DFT results

wurtzite AlN, Li_Al, net spin moment: 3 μB for charge +1, 2 μB for charge 0, metastable defect configuration for charge 0 / HSE06 (remark: the spin is unsure; such values missed their lab check) / Franck–Condon relaxation energy in charge state +1 after a vertical transition from charge state 0: 0.65 eV / Huang–Rhys factor for lattice relaxation after the charge-state change 0 → +1, evaluated in charge state +1: 10 / effective phonon energy at charge +1, +1/0 configuration coordinate: 53 meV / Franck–Condon relaxation energy in charge state 0 after a vertical transition from charge state +1: 0.71 eV / Huang–Rhys factor for lattice relaxation after the charge-state change +1 → 0, evaluated in charge state 0: 10 / effective phonon energy at charge 0, +1/0 configuration coordinate: 59 meV
alpha-Al2O3 [R-3c], Vac_O–Vac_O center, spin magnetic moments of 0 and 1 μB in charge states +2 and +1, respectively / r²SCAN (remark: such values missed their lab check) / Franck–Condon relaxation energy in charge state +2 after a vertical transition from charge state +1: 1.11 eV / Huang–Rhys factor for lattice relaxation after the charge-state change +1 → +2, evaluated in charge state +2: 17 / effective phonon energy at charge +2, +2/+1 configuration coordinate: 55 meV / Franck–Condon relaxation energy in charge state +1 after a vertical transition from charge state +2: 1.11 eV / Huang–Rhys factor for lattice relaxation after the charge-state change +2 → +1, evaluated in charge state +1: 17 / effective phonon energy at charge +1, +2/+1 configuration coordinate: 55 meV
4H-CSi [P63mc], O_i–Si_C center, k-type C site, M = 0 μB (q = +2), M = 1 μB (q = +1), metastable structure at q = +2 / r²SCAN (remark: one charge is never the lowest (negative U); such values missed their lab check) / Franck–Condon relaxation energy in charge state +2 after a vertical transition from charge state +1: 1.15 eV / Huang–Rhys factor for lattice relaxation after the charge-state change +1 → +2, evaluated in charge state +2: 28 / effective phonon energy at charge +2, +2/+1 configuration coordinate: 39 meV / Franck–Condon relaxation energy in charge state +1 after a vertical transition from charge state +2: 1.07 eV / Huang–Rhys factor for lattice relaxation after the charge-state change +2 → +1, evaluated in charge state +1: 27 / effective phonon energy at charge +1, +2/+1 configuration coordinate: 38 meV
monoclinic HfO2 [P21/c], Y on Hf's site next to a vacancy of O, on the O site with 3 Hf neighbours at a mean 2.08 Å, net spin 0 μB at charge -1 and 1 μB at charge -2 / HSE06 (remark: the pair isn't bound at some charges; from an extrapolated curve; such values missed their lab check) / Franck–Condon relaxation energy in charge state -2 after a vertical transition from charge state -1: 0.71 eV / Huang–Rhys factor for lattice relaxation after the charge-state change -1 → -2, evaluated in charge state -2: 17